compound; space group; theory; result
Cs3Ag2InF9; P-3m1; r2SCAN; formation enthalpy -2.4 eV atom⁻¹
CaLaPt8B2; P6/mmm; r2SCAN; formation enthalpy -0.9 eV atom⁻¹
tetragonal Mg4Te3Se; P-4m2, no. 115; r2SCAN+rVV10; B 41.2 GPa
orthorhombic LiB6C; Amm2, no. 38; r2SCAN shifted to the HSE06 gap; "refractive index n_a at 589 nm 2.97; refractive index along the b axis at 589 nm 2.55; refractive index at 589 nm for light polarized along c 2.65"
monoclinic Cs2BaAs2O6; C2/m, no. 12; r2SCAN+SOC; "hole-band spin splitting 0.00 meV; spin-splitting parameter α of the valence band 0.00 eV Å; conduction-electron spin splitting 0.00 meV; conduction-band spin-splitting constant α 0.00 eV Å"
triclinic C9H10Br2O; P-1, no. 2; r2SCAN+SOC; "hole-band spin splitting 0.00 meV; spin-splitting parameter α of the valence band 0.00 eV Å; conduction-electron spin splitting 0.00 meV; conduction-band spin-splitting constant α 0.00 eV Å"
trigonal Ce2AgO2S2; P-3m1, no. 164; r2SCAN; "saturation magnetisation μ_0M_s 0.077 T; spin polarization at the Fermi level 100 %"
K2InSn2Cl7; Imm2; r2SCAN+rVV10; "abs(C_Q) for In 21.3 MHz; highest ν_NQR(In) 3.43 MHz; electric field gradient V_zz at Sn -13.9 ×10²¹ V/m²; electric field gradient asymmetry η at the tin nucleus 0.06"